Computed values

Calculations on an O atom (neighbours Zn at 1.83 Å (which has 3 O), Zn at 1.94 Å (4 O), In at 2.03 Å (5 O)) in InGaZnO4 in a low-density amorphous state at 4.75 g/cm³ (defect-free, melt-quenched sample 2) with HSE06 ΔSCF on r2SCAN geometries (remark: not checked against measurements; a learned potential made the glass) yield a core-level O 1s binding-energy shift (relative to its element's mean in the defect-free film) of -0.68 eV.